When La2SF4 (P42/mnm) is calculated with DFT (r2SCAN), the B0 is 101 GPa.
When YPd6Sn (P4/mmm) is calculated with DFT (r2SCAN), the B0 is 151 GPa.
When Po1 Ti1 (P6₃/mmc) is calculated with DFT (r2SCAN), the B0 is 51 GPa.
When Ag1 Bi1 La1 O1 (P4/nmm) is calculated with DFT (r2SCAN), the B0 is 62 GPa.
When In1 Ru5 Ti4 (P4/mmm) is calculated with DFT (r2SCAN), the B0 is 218 GPa.
When Ca1 Hf1 Ir2 Ti1 (I4̄m2) is calculated with DFT (r2SCAN), the B0 is 133 GPa.
When Cu3CrTe3S (R3m) is calculated with DFT (r2SCAN), the B0 is 34 GPa.
When Al2 C1 Pt1 Ti3 (Fd3̄m) is calculated with DFT (r2SCAN), the B0 is 180 GPa.
When BaMoN3 (C2/m) is calculated with DFT (r2SCAN), the B0 is 109 GPa.
When La6Sb2AsTe3 (C2/m) is calculated with r2SCAN+rVV10, the B0 is 60 GPa.
When Al1 Ca2 Pd3 (R3̄m) is calculated with DFT (r2SCAN), the B0 is 93 GPa.
When O7 Re1 Y3 (C222₁) is calculated with DFT (r2SCAN), the B0 is 154 GPa.
When Au1 Hf4 N2 Sn1 (P6̄m2) is calculated with DFT (r2SCAN), the B0 is 176 GPa.
We ran DFT (r2SCAN) on Ga3 Ge1 Sr4 (Pmm2) and found that its B0 is 34 GPa.
When Ag2 Ba1 Se4 Si1 (I222) is calculated with r2SCAN+rVV10, the B0 is 43 GPa.
We ran DFT (r2SCAN) on Ca3 La2 Pt2 (C2/m) and found that its B0 is 32 GPa.